First-principles data

crystal & space group & case & method & mean linear-response U [eV] & average metal–ligand intersite Hubbard V from linear response [eV] \\
\hline
barium titanium tantalum sulfide Ba2TiTaS6 & P-3m1 & element: Ti & PBEsol+U+V & 5.67 & 0.62 \\